Calculated properties

| compound | space group | method | smallest commensurate supercell area on Si(001) with at most 2% strain [Å²] | lattice mismatch strain with Si(001) at the best simple match [%] |
|---|---|---|---|---|
| β-thorium silicate | - | DFT (r2SCAN) | 237 | 10.3 |
| ZnAlSbTe | R3m | DFT (r2SCAN) | 74 | 11.5 |
| MnFeGa | Pnma | DFT (r2SCAN) | 148 | 6.4 |
| β-NaFeO2-type zinc germanium nitride | - | r2SCAN+rVV10 | 89 | 4.4 |
| orthorhombic MgGeN2 | Pna21 | r2SCAN+rVV10 | 177 | 3.3 |
| CdAlBiTe | R3m | DFT (r2SCAN) | 178 | 9.5 |
| CaHfSi2O7 | C2 | DFT (r2SCAN) | 119 | 12.5 |
| Y₃BiO₇ | Cmcm | DFT (r2SCAN) | 148 | 2.4 |